Computed values

With optB88-vdW, we obtain for Ir<sub>Rh</sub> in MgZrRh (Pnma, #62) (site fraction 1/8) an electronic density of states near the Fermi level (within about 0.4 eV) of 0.597 states/eV per atom.
Calculations on HfTi2TaN4 (P3m1) with r2SCAN yield a formation enthalpy of -1.7 eV/atom.
Calculations on the (100) surface of Rh3In (I4/mmm) (5.9 Å film) with r2SCAN yield a surface formation energy of 2.0 J/m^2.
Calculations on Sr<sub>2</sub>OTe (Cmcm, #63) with r2SCAN+D3(BJ)-ATM yield a V/N of 28 Å^3/atom.